{"compound": "Ga2AlAs3", "space_group": "I-4m2", "system": "+2% biaxial strain in the (001) plane", "method": "DFT (PBE)", "calculated E_gap [eV]": 0.36}
{"compound": "GeScSbSe4", "space_group": "I-4m2", "system": "-2.4% uniaxial strain along [001]", "method": "r2SCAN meta-GGA", "calculated E_gap [eV]": 0.15}
{"compound": "Zn4SSe2Te", "space_group": "Pm", "method": "DFT (PBEsol)", "calculated E_gap [eV]": 0.89}
{"compound": "Pb3Si5C4Ge4", "space_group": "P3m1", "system": "at 5 GPa", "method": "LAK", "calculated E_gap [eV]": 0.00}